Calculated properties

formula; symmetry; theory; average interband ε₂ between 800 and 2500 nm
Ti3Co2Ni; P4/mmm; r2SCAN; 27
Nb3 Ni1 Ru2; Cmmm; r2SCAN; 58